Formula, Case, Theory, Remark, ¹⁷O C_Q [MHz]
non-crystalline InGaZnO4 formed by cooling at 3 kelvin per picosecond, "O atom (bonded to 2 In and 1 Zn; 3.14 Å from the defect) at an O vacancy holding one H (charge +1; as H on metal; the missing O was bonded to 2 Ga and 2 Zn; nearest metals Zn at 1.6 Å, Zn at 2.2 Å, Ga at 2.3 Å, Ga at 2.6 Å and Ga at 3.5 Å)", LAK on r2SCAN geometries, such values missed their lab check; a learned potential made the glass, 4.59